Simulation summary

PBEsol on r²SCAN+rVV10 geometries run on vacuum-separated HfO2 (001) slab containing 6 cation planes and constructed from the tetragonal structure (space group P42/nmc), indexed on a 3.6 × 3.6 × 5.2 Å cell, in-plane lattice relaxed, with areas as cut, bare (remark: not checked against measurements) finished: E_rel of the parent crystal (reference: bulk monoclinic P21/c) = 134.8 meV per cation
one-shot HSE06 on r²SCAN+rVV10 orbitals and geometries run on vacuum-separated Hf0.5Zr0.5O2 (001) slab containing 6 cation planes and constructed from the tetragonal structure (space group P42/nmc), indexed on a 3.6 × 3.6 × 5.2 Å cell, Hf and Zr in alternate planes, with 1 NH3 taken up on each face per 26 Å² cell (remark: not checked against measurements) finished: E_rel of the parent crystal (reference: bulk monoclinic P21/c) = 125.5 meV per cation
r²SCAN+rVV10 run on a free-standing (101) film of 2 cation layers cut from tetragonal (P42/nmc) ZrO2, indexed on a 3.6 × 3.6 × 5.2 Å cell, in-plane lattice relaxed, with areas as cut, bare (remark: not checked against measurements) finished: E_rel of the parent crystal (reference: bulk monoclinic P21/c) = 60.9 meV per cation